V_Si near the SiO2/4H-SiC(11-20) interface, on the 4H-SiC side, 3.8 Å from interface 1, site with 4 C nearest neighbors
functional: hybrid DFT (HSE06)
remark: one site in one model; the defect moves or rebonds away from this site; this method missed its lab check
E_opt(+1 → 0) above E_V of 4H-SiC: 2.58 eV
ionic relaxation energy in charge state 0 after a vertical transition from charge state +1: 0.55 eV
E_opt(0 → +1) above E_V of 4H-SiC: 1.46 eV
ionic relaxation energy in charge state +1 after a vertical transition from charge state 0: 0.57 eV
ΔQ between the relaxed geometries of charge states +1 and 0: 1.9 amu^½ Å